Calculations on substitutional carbon on the oxygen site in hexagonal La5Sn3O in P63/mcm, No. 193 (1 out of 4) with DFT (r2SCAN) yield a substitution energy of 5.23 eV.

Calculations on substitutional tin on the magnesium site in rhombohedral MgAg4Al2 in R-3m, No. 166 (1 out of 4) with DFT (r2SCAN) yield a substitution energy of 1.52 eV.

Calculations on substitutional bromine on the sulfur site (site 3 of 6) in monoclinic Sb3AsS6 in P21/m, No. 11 (1 out of 24) with r2SCAN+D3(BJ) (remark: doubtful) yield a substitution energy of -0.44 eV.

With r2SCAN+rVV10, we obtain for substitutional platinum on the tungsten site in 2H-tungsten ditelluride (1 out of 8) a substitution energy of 1.22 eV.

Calculations on P substituting for Bi in InBi in P4/nmm (1 in 16) with DFT (PBEsol) yield a substitution energy of 0.49 eV.

With AM05, we obtain for substitutional zinc on the aluminum site in MoSi2-type Au2Al (1 out of 16) (remark: doubtful: it includes the strain energy of another functional's geometry) a substitution energy of 0.56 eV.

With DFT (r2SCAN), we obtain for substitutional phosphorus on the sulfur site (site 1 of 2) in orthorhombic YCuS2 in P212121, No. 19 (1 out of 16) a substitution energy of 2.34 eV.

Calculations on substitutional bismuth on the antimony site in orthorhombic BaInSb in Pnma, No. 62 (1 out of 8) with DFT (PBEsol) yield a substitution energy of 0.28 eV.